Computed values

We ran DFT-r2SCAN on Ti3VGa2 in Cmmm and found that its mean interband ε2 from 800 to 2500 nm is 33.